Simulation summary

CdMn5Al4As4Se6 [R3m]; hybrid DFT (HSE06); computed bandgap 0.9 eV
GaAlN₂ [Pmc2₁, orthorhombic], carriers: holes; full matrix elements in PBEsol, on HSE06's bands; hole mobility μh (full matrix elements) 40 cm²/(V s)
In₂Ta₃Se₆ [P6̄m2, hexagonal]; rev-vdW-DF2; volumetric mass density 8.31 g/cm³; energy relative to competing phases 11 meV per atom; DOS(EF) 0.33 per eV per atom
BeGa₂O₄ [I4̄2d, tetragonal], temperature: 300; DFT (r2SCAN); maximum directional lattice thermal conductivity at room temperature from the Boltzmann transport equation with r2SCAN 25.58 W/(m K); average lattice thermal conductivity κL at room temperature without isotope scattering (Boltzmann transport equation, r2SCAN) 24.94 W/(m K); Γ_4ph/Γ_total of heat-carrying phonons at room temperature (r2SCAN, BTE) 3.3 %; phonon mean free path at 50% cumulative lattice thermal conductivity at room temperature (BTE, r2SCAN) 92.3 nm; a-axis lattice thermal conductivity at room temperature (r2SCAN, phonon BTE) 23.95 W/(m K); lattice thermal cond. κ_latt ∥ b (T = 300 K, r2SCAN, Boltzmann eq.) 23.95 W/(m K)